Calculated properties

## a 2-atom Sb cluster on bare TiN(111), ending in Ti, lowest form found, unreacted with the surface
r2SCAN+rVV10 results
remark: this method missed its lab check; the slab's magnetism may be an artefact
E_b/n relative to isolated adatoms (positive = attractive): 0.01 eV
energy required to detach a single atom from the cluster onto the bare surface as an isolated adatom: 0.01 eV
E_b = (E_slab + n E_atom − E_cluster/slab)/n: 4.83 eV

## methyl-terminated amorphous SiO2 with residual OH (2.8 Si-CH3 and 1.4 OH per nm²), a model of SiOCH, inhibitor layer of 1,2,4-triazole (bound by triazole + OH* → C2H2N3* + H2O), 1.45 nm² periodic slab model
r2SCAN+rVV10 results
remark: this method missed its lab check on layers' densities and losses; another form might fill its gaps; one patch of a glass that a learned potential made; the slab may have a lower form; this layer may not form
saturation density of molecules, until sites are exhausted or further molecules bind over 0.6 eV more weakly than the first: 0.7 molecules per nm²

## monoclinic (P21/c) ZrO2 with Al on 6.25% of the cation sites, Gd on 6.25% of the cation sites and compensating vacancies on 3.12% of the O sites, stress-free, one quasi-random Zr28Al2Gd2O62 cell
r2SCAN+rVV10 results
average Born effective charge of Al: 3.35 e
average Born effective charge of Zr: 5.21 e
average Born effective charge of Gd: 3.97 e
average Born effective charge of O: -2.59 e

## the gas-phase reaction SnMe4 + HF → SnMe3F + CH4
r2SCAN-D4//PBE0-D3(BJ) results
remark: not checked against measurements
reaction enthalpy ΔH_r at T = 298 K: -111.4 kJ mol⁻¹

## monoclinic hafnium oxide, Mn(Hf), charge 0, spin 3/2, about C1 symmetry, nucleus: O with 1 Mn at 1.93 Å and 2 Hf at 2.14 to 2.19 Å, 1.93 Å from the atom with the most spin
HSE06 results
isotropic hyperfine parameter a for ¹⁷O: 2.35 MHz
¹⁷O anisotropic HFCC A_aniso (A∥ = A_iso + 2A_aniso): 4.95 MHz
¹⁷O quadrupolar coupling constant C_Q: -5.84 MHz
η: 0.29
atomic spin population (Voronoi partitioning): -0.021 electrons
N_s↑ − N_s↓ in the atom's PAW sphere: -0.001 electrons

## the aqueous equilibrium [WO2(OH)2(H2O)2] + C2H5NO2 ⇌ [WO2(C2H4NO2)(OH)(H2O)] + 2 H2O, ligand, in any protonation state: glycinate
PBE0-D3(BJ)/SMD//B3LYP-D4 with 12 explicit outer waters results
remark: not checked against measurements, and ωB97M-V/SMD's mean absolute error on binding constants is 1.8 log units
log_10 K (25 °C): 2.1

## GaAl7N8 in Cm, Mo on Ga's site, an ordered alloy
DD-RSH-CAM results
highest stable defect charge state: 3 e
lowest thermodynamically stable charge state: -2 e

## reaction 3/2 [RhCl3]2(g) + 17/2 SiH3N(CH3)2(g) → Rh3Si4(s) + 17/2 HN(CH3)2(g) + 9/2 SiCl2(g) + 17/2 H2(g)
ωB97M-V with measured sublimation enthalpies and rev-vdW-DF2's formation energy of the solid results
remark: this method missed its lab check
reaction enthalpy at 298 K: -10.98 eV

## first intermediate in the aqueous cleavage of the Si-O bond of SiF3-OB(OH)3⁻ (a cluster model of borosilicate glass) by HF, 3 further explicit waters, etchant at 1 mol/L, associative path; at this point: adduct
B3LYP-D4/C-PCM results
distance between the central Si and the leaving O: 1.623 angstrom

## amorphous InZnO_x (In/Zn = 1/1), O atom (bonded to 1 In and 2 Zn at 1.90 to 2.16 Å), quenched sample no. 4, free of defects
LAK on r2SCAN geometries results
remark: such values missed their lab check; a learned potential made the glass
electric quadrupole coupling constant C_Q of the O-17 nucleus: -2.58 MHz

## isolated neutral Ge–Sb atom pair, lowest of the calculated electronic states
scalar-relativistic r2SCAN results
E(HOMO) at a distance of 0.7 Å: -2.35 eV
E(HOMO) at a distance of 0.8 Å: -2.09 eV
E(HOMO) at a distance of 0.9 Å: -2.31 eV
E(HOMO) at a distance of 1 Å: -2.74 eV
E(HOMO) at a distance of 1.1 Å: -3.24 eV
E(HOMO) at a distance of 1.2 Å: -3.74 eV

## a-InGaZnO (In:Ga:Zn = 1:1:2), Ga atom (bonded to 4 O at 1.83 to 1.85 Å), quenched sample no. 3, free of defects
r2SCAN with semicore states results
remark: such values missed their lab check; a learned potential made the glass
C_Q (e²qQ/h) of ⁷¹Ga: 7.4 MHz

## zinc-blende indium phosphide, Mo(In), defect charge +1, spin magnetic moment 2 μ_B
HSE06 results
molybdenum–phosphorus distance for the 4 closest phosphorus neighbors: 2.39 angstrom
k_stretch(Mo–P) for the 4 nearest P atoms: 7.8 eV/Å²

## Au cluster with 4 atoms on θ-TaN(0001), the next N sites being fully occupied by NH, adsorption only, no surface reaction
RPBE results
remark: the same calculation in r2SCAN+rVV10 missed its lab check; a larger cell may hold a lower, longer shape; an idealized termination
energy of the heaped or upright form less the flat-lying form: -0.18 eV

## Ru segregant at the N-terminated Cu(111)/TiN(111) coincidence interface, 1 solute per 0.66 nm², 4:3 surface unit cell match, twist angle 30°, TiN strain -2.4% and -2.4%
r²SCAN results
remark: not checked against measurements; an idealized interface, with no sites tried inside the TiN; the two sides sheared, so it depends on the coverage
solute binding energy at the most stable site relative to a substitutional site in bulk Cu, negative if bound: -0.08 eV

## the aqueous oxidation of the Si-Ge bond of Si(OH)3-GeH3 (a cluster model of SiGe) by peracetic acid, 3 further explicit waters, etchant at 1 mol/L, multistep oxidation
r2SCAN-D4/SMD//B3LYP-D4 results
remark: this method missed its lab check; the change with temperature is unreliable; ωB97M-V's barriers for Ge and SiGe are far above those from measured etch rates
log10 k (Eyring, per bond, k in s⁻¹, 80 °C, 1 M etchant): 0.7

## gaseous GeH3(NEtMe)⁺, doublet, cation of: (ethylmethylamino)germane
ωB97X-D3(BJ) results
Hirshfeld atomic charge of Ge: 0.46 e
charge from Hirshfeld population analysis on each terminal H bound to the central Ge: -0.01 e
Hirshfeld charge on the NEtMe ligand: 0.57 e
unpaired spin population on germanium from Hirshfeld analysis: 0.02
Hirshfeld spin population on each terminal H atom bonded to the central Ge: 0.01
Hirshfeld spin population of the ethylmethylamido group: 0.95

## SiO2 on strained Si0.75Ge0.25(001), lattice-matched in-plane to Si, Si dangling bond (backed by two Si and one Ge, a model of the Pb1 centre) near the interface, 1.0 Å into the Si0.75Ge0.25 from interface 1, Fermi level at the VBM of Si0.75Ge0.25, against H2 molecules
HSE06 results
remark: one site in one model; not checked against measurements
E^f (q = +1), H-passivated site as reference: 1.18 eV
E^f (q = 0), H-passivated site as reference: 1.06 eV
E^f (q = -1), H-passivated site as reference: 1.84 eV

## amorphous In-Ga-Zn oxide (In:Ga:Zn = 2:2:1), O atom (of a hydroxyl; neighbours Ga at 1.97 Å (which has 5 O), Zn at 2.08 Å (4 O), In at 2.32 Å (3 O); H at 0.987 Å; 0.99 Å from the defect) at interstitial H (charge -1; as a hydroxyl; nearest metals Ga at 2.4 Å, Zn at 2.4 Å, Ga at 2.6 Å, In at 2.8 Å and Zn at 2.9 Å)
r²SCAN results
remark: such values missed their lab check; a learned potential made the glass; it may ionize in a larger cell; metals trap two of the electrons, and in HSE06 such forms are almost never as stable as charge +1
electric quadrupole coupling constant C_Q of the O-17 nucleus: -5.12 MHz
quadrupole asymmetry parameter η: 0.86

## single Ni atom on freestanding graphene containing a C monovacancy at 4% biaxial tension
HSE06+rVV10 on r2SCAN+rVV10 geometries results
remark: the same calculation in r2SCAN+rVV10 missed its lab check
binding energy at the global-minimum site with respect to the free atom, positive if bound: 6.46 eV
energy of the transition state for crossing the sheet, with the free atom as zero: -5.31 eV
energy relative to an adatom on the pristine sheet at its deepest site: -5.45 eV
energy change from an adatom on the pristine sheet to the transition state for crossing the sheet: -4.31 eV

## the reaction cyclo[CH(SiCl3)CHCHCHCH]* → (Cp)* + SiCl3* on Co/Si-terminated CoSi(100)
RPBE//rev-vdW-DF2 results
remark: not checked against measurements
ΔE_r (each adsorbed species calculated separately): -0.80 eV

## gas-phase reaction TeCl(NMe2) → TeCl + NMe2
a collision-limit estimate on r2SCAN-D4//PBE0-D3(BJ) results
remark: not checked against measurements; spin-orbit coupling is treated only roughly
upper limit of log10 k∞ (k∞ in s⁻¹) at 200 °C: -1.0
upper limit of log10 k∞ (k∞ in s⁻¹) at 300 °C: 2.4
upper limit of log10 k∞ (k∞ in s⁻¹) at 400 °C: 4.8

## bare Pnma-NiSi(010) (shortest cell edge along b), N atom (bonded to 3 C and Al) of intact adsorbed AlH3(NMe3), adsorption density 0.89 nm⁻²
RPBE ΔSCF on r2SCAN+rVV10 geometries results
remark: not checked against measurements; the thin slab distorts; the surface is metastable, as it has a lower form; at best metastable, as a reacted form is lower; the hole is probably overscreened in this small cell
core-level N 1s binding-energy shift (relative to N bonded to 3 C and Al in gaseous AlH3(NMe3), after adding the adsorbate-free surface's work function): 0.11 eV

## gaseous SiH(NCO), name: hydrido(isocyanato)silicon
binary-encounter-Bethe (BEB) theory on Hartree-Fock orbitals with an ωB97M-V threshold results
remark: not checked against measurements
total ionisation cross section σ_ion for 70 eV electrons: 7.67 Å²
total ionisation cross section σ_ion for 100 eV electrons: 7.49 Å²
total ionisation cross section σ_ion for 200 eV electrons: 6.01 Å²
total ionisation cross section σ_ion for 500 eV electrons: 3.57 Å²
total ionisation cross section σ_ion for 1000 eV electrons: 2.17 Å²

## F/MoSi2(112) (adatom, Si-terminated tetragonal substrate, preadsorbed Si at 16.9 nm⁻²), periodic surface cell of 1.24 square nanometres
rev-vdW-DF2 results
remark: this method missed its lab check on clean surfaces; the surface itself rearranges; the layer rearranges into a lower form than its reference; the layer has a lower arrangement that the search missed
adsorption energy (negative values indicate binding): -5.70 eV
change in E_ads with respect to the pristine surface (positive = less strongly bound): -0.08 eV

## gas-phase reaction SiCl3(CH2CH2CH3) + Si(O)(OSiH3)3 → SiCl3(CH2CH2CH2) + Si(OH)(OSiH3)3, second reactant: a molecular model of a non-bridging oxygen, which is an Si-O radical; surface modeled: silica
PW6B95-D3(BJ)//ωB97X-D3(BJ) results
remark: not checked against measurements
enthalpic barrier at 298 K from infinitely separated reactants along the doublet reaction path: -34.0 kJ mol⁻¹

## gaseous BH2OCH3
ωB97X-D3(BJ) results
electric dipole moment: 1.76 D

## freestanding (101)-oriented ZrO2 thin film 8 cation layers thick, cut from the ferroelectric orthorhombic Pca2_1 phase, polar along c, each face carrying 3 HF per 37 Å² surface cell
r2SCAN+rVV10 results
remark: not checked against measurements; includes the effect of the field from its faces' net charge; it may have no barrier to the lower form; only metastable
surface excess energy per unit area relative to the parent crystal and gaseous HF at 0 K, averaged over both sides: -0.610 J/m^2
ΔE vs. bulk m-phase (P21/c) and free HF at 0 K: -141.6 meV per cation
integral adsorption energy per HF, starting from the uncovered film (negative for exothermic uptake): -2.124 eV
energy relative to the most stable structure found for this film: 104 meV per cation

## Zr3Al in Pm-3m, Zr on Al's site
r2SCAN + defect scattering theory results
remark: not checked against measurements
residual resistivity increase per at.% of defects, dilute limit: 12.9 μΩ cm per at.%

## polar Pca2_1 Hf0.5Zr0.5O2(111) slab between the (0001) faces of two ruthenium electrodes shorted together, 6 cation planes thick, ordered alloy, hcp Ru strained to fit the film, abrupt single-domain model, polarization counted from cubic fluorite, polarized from bottom to top, with one added O atom just above cation plane 5 from the bottom (by its place in the cubic fluorite), one per 45 Å², neutral cell
LDA on r2SCAN+rVV10 geometries results
remark: not checked against measurements
formation energy of the added O (relative to O2 at 0 K, uncorrected): 0.73 eV

## RuAl in Pm-3m, antiphase boundary on (110), with a shift of 1/2[1-11], after sliding sideways from the ideal structure
RPBE on r2SCAN geometries results
remark: the same calculation in r2SCAN missed its lab check
planar fault energy: 557 mJ/m²

## 3R-molybdenum disulfide, Ti(i)
r2SCAN+rVV10 with HSE06 band edges results
remark: a lower state may be missing; less sure for a partly filled d or f shell; a charge may not be stable
(2+/+) double donor level above the valence band: 1.08 eV
(2+/+) double donor level below the conduction band: 0.35 eV